When Rb2TlGaSe6 in Cm (on the lattice of K2TlGaSe6) is calculated with GGA-PBEsol, the minimum optical phonon frequency ω_min at the Γ point (imaginary modes negative) is 20.80 cm-1.
We ran GGA-PBEsol on Zr2TiGa in P4/mmm and found that its minimum optical phonon frequency ω_min at the Γ point (imaginary modes negative) is 151.4 cm-1, its ρ_ph(300 K) in the ab plane is 32.96 μΩ cm, its e-ph resistivity at 300 K (I ∥ c) is 39.62 μΩ cm, its electron-phonon coupling constant λ is 0.455 and its electronic mean free path ℓ at 300 K is 3.836 nm.
We ran r²SCAN on LaTe2 in C2/m (+1.5% uniaxial strain along [100]) and found that its minimum optical phonon frequency ω_min at the Γ point (imaginary modes negative) is 42.09 cm-1, its mean electronic dielectric constant ε_∞ is 10.87 and its zero-frequency electronic refractive index (directional average) is 3.297.
When layered hexagonal MgMoN2 (+4.5% biaxial strain in the (10-10) plane, other dimensions held) is calculated with vdW-DF3-opt1, the minimum optical phonon frequency ω_min at the Γ point (imaginary modes negative) is 93.92 cm-1.